compound & symmetry & functional & remark & calculated band gap [eV] & expt. \\
\hline
Be8Cu3Co & No. 160 & r²SCAN & - & 0.00 & - \\
IrAl4F15 & No. 167 & HSE & - & 4.86 & - \\
beta-HfB2O5 & - & r²SCAN & - & 4.98 & - \\
NiMgO3 & No. 163 & HSE & - & 2.83 & - \\
MgBe2P2O8 & No. 146 & HSE & - & 7.57 & - \\
Ca4YTe5 & I4/mmm & r2SCAN+rVV10 & - & 0.00 & - \\
pyrochlore lanthanum stannate & - & HSE & - & 4.48 & band gap 4.5 eV (pyrochlore) \\
Ge2SiN4 & No. 11 & DD-r2SCANH with spin-orbit coupling & - & 5.32 & - \\
CuKRbP & No. 62 & r2SCAN+rVV10 & - & 1.17 & - \\
L21 GaTaFe2 & - & HSE & - & 0.00 & - \\
BiAg24Pd11 & No. 8 & r²SCAN & - & 0.00 & - \\
PtK2Te3 & No. 12 & HSE & - & 0.84 & - \\
rhombohedral germanium(II) selenide & No. 160 & HSE & - & 0.52 & GeSe (Pnma): band gap 1.08 eV (indirect) \\
Sn12RhGe2SbO32 & No. 69 & HSE & - & 1.77 & - \\
Mg23Tb6 & No. 225 & r²SCAN & 4f levels left out & 0.00 & - \\
GdAu15Se16 & P2/m & HSE & - & 0.43 & - \\